Calculated properties

| Crystal | Case | Theory | Remark | Result |
|---|---|---|---|---|
| a-GaZnO (Ga:Zn = 5:1) | Ga atom (with a share of the trapped electrons; neighbours O at 1.95, 1.96, 2.00 and 2.05 Å; nearest metal Ga at 2.46 Å; 1.81 Å from the defect) at an O vacancy (charge 0; the missing O was bonded to 3 Ga and 1 Zn; nearest metals Ga at 1.6 Å, Ga at 1.8 Å, Ga at 2.1 Å, Zn at 2.7 Å and Ga at 3.5 Å) | LAK on r²SCAN geometries | such values missed their lab check; a learned potential made the glass | ⁷¹Ga quadrupole coupling C_Q (eQV_zz/h) 16.6 MHz; EFG asymmetry parameter η 0.48 |
| a-InGaO (In:Ga = 1:2) | Ga atom (bonded to 4 O; 3.52 Å from the defect) at an O vacancy holding two H (charge 0; as two H on metals; the missing O was bonded to 2 In and 1 Ga; nearest metals Ga at 1.9 Å, Ga at 2.7 Å, In at 2.9 Å, Ga at 3.2 Å and In at 3.3 Å) | LAK on r²SCAN geometries | such values missed their lab check; a learned potential made the glass | ⁷¹Ga quadrupole coupling C_Q (eQV_zz/h) 15.6 MHz |
| Ga2O3 in the amorphous state | Ga atom (bonded to 5 O at 1.88 to 2.25 Å), pristine structure from quench run 8 | r²SCAN with semicore states | such values missed their lab check; a learned potential made the glass | ⁷¹Ga quadrupole coupling C_Q (eQV_zz/h) 24.2 MHz |
| amorphous In-Ga-Zn oxide (In:Ga:Zn = 1:4:1) | Ga atom (neighbours O at 1.81, 1.86 and 1.87 Å; H at 1.63 Å; nearest metal Ga at 2.95 Å; 1.63 Å from the defect) at an O vacancy holding one H (charge +1; as H on metal; the missing O was bonded to 3 Ga and 1 Zn; nearest metals Ga at 1.8 Å, Ga at 2.0 Å, Ga at 2.4 Å, Zn at 2.6 Å and Ga at 3.6 Å) | LAK on r²SCAN geometries | such values missed their lab check; a learned potential made the glass | ⁷¹Ga quadrupole coupling C_Q (eQV_zz/h) -18.3 MHz; EFG asymmetry parameter η 0.66 |
| a-GaZnO (Ga:Zn = 2:1) | Ga atom (bonded to 4 O at 1.81 to 1.89 Å), pristine structure from quench run 5 | r²SCAN with semicore states | such values missed their lab check; a learned potential made the glass | ⁷¹Ga quadrupole coupling C_Q (eQV_zz/h) 17.9 MHz |
| a-GaZnO (Ga:Zn = 1:1) | Ga atom (bonded to 4 O; 3.97 Å from the defect) at interstitial H (charge -1; as a hydroxyl; nearest metals Zn at 2.3 Å, Zn at 2.5 Å, Zn at 2.6 Å, Zn at 2.6 Å and Ga at 2.8 Å) | HSE06 on r²SCAN geometries | such values missed their lab check; a learned potential made the glass; metals trap two of the electrons | ⁷¹Ga quadrupole coupling C_Q (eQV_zz/h) -8.6 MHz |
| amorphous In-Ga-Zn oxide (In:Ga:Zn = 5:1:6) | Ga atom (neighbours O at 1.85, 1.86 and 1.93 Å; H at 1.58 Å; nearest metal In at 3.05 Å; 1.58 Å from the defect) at an O vacancy holding one H (charge +1; as H on metal; the missing O was bonded to 2 In and 1 Ga; nearest metals Ga at 1.8 Å, In at 2.5 Å, In at 2.5 Å, Zn at 3.2 Å and In at 3.6 Å) | r2SCAN meta-GGA | such values missed their lab check; a learned potential made the glass | ⁷¹Ga quadrupole coupling C_Q (eQV_zz/h) -20.4 MHz; EFG asymmetry parameter η 0.78 |
| a-InGaO (In:Ga = 2:1) | Ga atom (bonded to 4 O at 1.81 to 1.86 Å), pristine structure from quench run 5 | LAK on r²SCAN geometries | such values missed their lab check; a learned potential made the glass | ⁷¹Ga quadrupole coupling C_Q (eQV_zz/h) 18.1 MHz |
| a-InGaO (In:Ga = 1:5) | Ga atom (bonded to 4 O; to 5 O without the defect; 2.40 Å from the defect) at an O vacancy (charge 0; the missing O was bonded to 4 Ga; nearest metals Ga at 1.9 Å, Ga at 1.9 Å, Ga at 2.4 Å, Ga at 2.8 Å and Ga at 3.1 Å) | LAK on r²SCAN geometries | such values missed their lab check; a learned potential made the glass; includes a lasting rearrangement of the glass | ⁷¹Ga quadrupole coupling C_Q (eQV_zz/h) -15.0 MHz |
| a-GaZnO (Ga:Zn = 1:2) | Ga atom (bonded to 4 O; 2.63 Å from the defect) at an O vacancy holding two H (charge +2; as one H on metal and a hydroxyl; the missing O was bonded to 1 Ga and 3 Zn; nearest metals Ga at 1.7 Å, Zn at 2.1 Å, Zn at 2.3 Å, Zn at 2.9 Å and Ga at 3.4 Å) | LAK on r²SCAN geometries | such values missed their lab check; a learned potential made the glass | ⁷¹Ga quadrupole coupling C_Q (eQV_zz/h) 9.2 MHz |
| amorphous In-Ga-Zn-O (In:Ga:Zn = 1:3:6) | Ga atom (bonded to 4 O at 1.80 to 1.88 Å), pristine structure from quench run 8 | LAK on r²SCAN geometries | such values missed their lab check; a learned potential made the glass | ⁷¹Ga quadrupole coupling C_Q (eQV_zz/h) -15.6 MHz |
| amorphous InGaZnO4 (cooled at 3 K/ps) | Ga atom (with a share of the trapped electrons; neighbours O at 1.89, 1.95 and 1.95 Å; nearest metal In at 2.66 Å; 1.56 Å from the defect) at an O vacancy holding one H (charge -1; as H on metal; the missing O was bonded to 1 In, 1 Ga and 1 Zn; nearest metals Ga at 1.6 Å, In at 1.9 Å, Zn at 1.9 Å, Ga at 3.2 Å and In at 3.5 Å) | LAK on r²SCAN geometries | such values missed their lab check; a learned potential made the glass; metals trap two of the electrons, and in HSE06 such forms are almost never as stable as charge +1; includes a lasting rearrangement of the glass | ⁷¹Ga quadrupole coupling C_Q (eQV_zz/h) 34.8 MHz; EFG asymmetry parameter η 0.16 |
| amorphous In-Ga-Zn-O (In:Ga:Zn = 1:3:2) | Ga atom (bonded to 4 O; 2.67 Å from the defect) at interstitial H (charge -1; as a hydroxyl; nearest metals Zn at 2.6 Å, Zn at 2.7 Å, Ga at 2.7 Å, In at 2.8 Å and Ga at 2.9 Å) | r2SCAN meta-GGA | such values missed their lab check; a learned potential made the glass; metals trap two of the electrons, and in HSE06 such forms are almost never as stable as charge +1 | ⁷¹Ga quadrupole coupling C_Q (eQV_zz/h) 13.4 MHz; EFG asymmetry parameter η 0.50 |
| amorphous In-Ga-Zn-O (In:Ga:Zn = 1:1:2) | Ga atom (bonded to 5 O at 1.88 to 2.02 Å), pristine structure from quench run 7 | r²SCAN with semicore states | such values missed their lab check; a learned potential made the glass | ⁷¹Ga quadrupole coupling C_Q (eQV_zz/h) 21.7 MHz |
| amorphous In-Ga-Zn-O (In:Ga:Zn = 2:3:1) | Ga atom (bonded to 4 O at 1.81 to 1.92 Å), pristine structure from quench run 7 | r²SCAN with semicore states | such values missed their lab check; a learned potential made the glass | ⁷¹Ga quadrupole coupling C_Q (eQV_zz/h) 16.9 MHz |
| amorphous In-Ga-Zn-O (In:Ga:Zn = 1:2:1) | Ga atom (bonded to 5 O at 1.90 to 1.99 Å), pristine structure from quench run 6 | r²SCAN with semicore states | such values missed their lab check; a learned potential made the glass | ⁷¹Ga quadrupole coupling C_Q (eQV_zz/h) -14.6 MHz |
| amorphous In-Ga-Zn-O (In:Ga:Zn = 3:2:1) | Ga atom (bonded to 5 O; 3.54 Å from the defect) at an O vacancy (charge 0; the missing O was bonded to 1 In and 2 Ga; nearest metals Ga at 1.5 Å, In at 1.9 Å, Ga at 2.2 Å, Ga at 3.4 Å and Ga at 3.5 Å) | r2SCAN meta-GGA | such values missed their lab check; a learned potential made the glass | ⁷¹Ga quadrupole coupling C_Q (eQV_zz/h) 12.2 MHz; EFG asymmetry parameter η 0.82 |